Simulation summary

crystal; case; theory; remark; eigenvalue of A(²⁹Si) closest to zero [MHz]; ²⁹Si principal hyperfine coupling constant (intermediate in magnitude) [MHz]; largest-magnitude principal value of the ²⁹Si hyperfine tensor [MHz]
4H-silicon carbide; sulfur dopant on a carbon site adjacent to a silicon vacancy defect, 4H polytype, charge -1, spin 1/2, on the hexagonal site of C and the quasi-cubic site of Si, about C1 symmetry, nucleus: Si with 4 C at 1.85 to 1.89 Å, 1.85 Å from the atom with the most spin; HSE06; the isotropic part lacks core polarization; 29.4; 32.1; 34.9